Within r²SCAN+rVV10, HfO2:Y (Pca2₁, 6.25% cation-site substitution, 1.56% of O sites vacant for charge balance) ((111) film, +3% biaxial strain, Hf30Y2O63 SQS cell, single domain, axis 1 = long axis, axis 3 ∥ P (fluorite reference)) (remark: not checked against measurements; functionals disagree widely) is found to have an e33 of -2.06 C/m².

An O atom (neighbours Zn at 1.95 Å (which has 4 O), Zn at 1.99 Å (5 O), In at 2.04 Å (5 O); 4.35 Å from the defect) at an O vacancy (charge +1; the missing O was bonded to 3 In and 1 Ga; nearest metals Ga at 2.2 Å, In at 2.3 Å, In at 2.4 Å, In at 2.8 Å and In at 3.0 Å) in amorphous InGaZnO4 of low density (5.53 g/cm³) was studied in HSE06 on r²SCAN geometries (remark: not checked against measurements; a learned potential made the glass; this form is never the stable one in HSE06), where its oxygen-17 isotropic hyperfine coupling (HFC) equals -30.3 MHz, its smallest-magnitude principal value of the ¹⁷O hyperfine tensor equals -14.2 MHz, its principal value of A(¹⁷O) with the second-largest magnitude equals -15.4 MHz and its largest-magnitude principal component of the oxygen-17 hyperfine interaction equals -61.3 MHz.